First-principles data

[DD-RSH-CAM+SOC] Cd₂SeTe (space group I4̄2d, #122): calculated energy band gap = 1.49 eV
[PBEsol+SOC] Co₄NiPd₃ (space group C222, #21): net magnetic moment μ = 1.12 μB/atom